Calculated properties

When crystalline Al3Ti on amorphous HfSiO4 is calculated with r2SCAN meta-GGA (remark: a learned potential made the glass), the work function of the metal surface exposed by separating the interface is 4.006 eV and the unrelaxed Wad is 1.303 J m⁻².